Simulation summary

At the r2SCAN level, Hg3Mg3Se5Te (space group P3m1) shows a harmonic mean of the directional hole effective masses of 0.171 mₑ.

At the HSE06 level, RbKCl2 (space group Fm-3m) (remark: without LO-TO splitting) shows a highest phonon wavenumber at q = 0 (without LO–TO splitting) of 127 1/cm.

At the r²SCAN+D3(BJ) level, 4Hb-TaS2 (under biaxial strain of -1% in the (0001) plane) shows a mean density of states in a window of roughly ±0.4 eV centred on EF of 0.496 states/eV per atom, a strain energy of 3.128 meV/atom and a direction-averaged in-plane stress σip (positive for tension) of -2.654 GPa.

At the r2SCAN level, MgHg3SSe2Te (space group Cm) (under biaxial strain of +1.2% in the (100) plane) (remark: without LO-TO splitting) shows a highest phonon wavenumber at q = 0 (without LO–TO splitting) of 317 1/cm.